First-principles data

DFT (PBEsol) gives the Sc<sub>5</sub>ZrN<sub>6</sub>(0 1 0) surface in #12 (4.8 Å film) a surface energy of 3.1 J/m2.
r2SCAN meta-GGA predicts that the MoNi<sub>2</sub>Al(1 1 0) surface in #123 (5.7 Å film) has a surface energy of 2.3 J/m2.
r2SCAN meta-GGA gives the Sr<sub>3</sub>Cu<sub>2</sub>O<sub>5</sub>(0 1 0) surface in #71 (5.9 Å film) a surface energy of 1.1 J/m2.
HSE06 hybrid DFT gives the Zr<sub>3</sub>C<sub>2</sub>(11-20) surface in #166 (8.3 Å film) (remark: doubtful: it includes the strain energy of another functional's geometry) a surface energy of 2.7 J/m2.
MACE-MPA-0 (machine-learned potential) gives the (11-20) surface of Sr2NiCu in R3m (4.2 Å film) a surface energy of 0.6 J/m2.
DFT (PBEsol) predicts that the Hf<sub>2</sub>Nb<sub>3</sub>TiC<sub>6</sub>(1 1 0) surface in #12 (9.0 Å film) has a surface energy of 2.7 J/m2.
DFT (PBEsol) predicts that the CrNi<sub>2</sub>(0 0 1) surface in #139 (21.3 Å film) has a surface energy of 2.6 J/m2.
r2SCAN meta-GGA predicts that the RhIr<sub>2</sub>Te<sub>6</sub>(1 1 0) surface in #12 (7.9 Å film) has a surface energy of 1.0 J/m2.
DFT (PBEsol) gives the (111) surface of NiCd3 in Pm-3m (4.7 Å film) a surface energy of 0.8 J/m2.
r2SCAN meta-GGA predicts that the RbAgI<sub>2</sub>(1 0 0) surface in #119 (9.0 Å film) has a surface energy of 0.2 J/m2.
DFT (PBEsol) predicts that the Ga<sub>2</sub>Al<sub>3</sub>O<sub>8</sub>(1 0 0) surface in #12 (13.5 Å film) has a surface energy of 1.1 J/m2.
HISS gives the SrAgP(11-20) surface in #194 (6.5 Å film) (remark: doubtful: it includes the strain energy of another functional's geometry) a surface energy of 1.0 J/m2.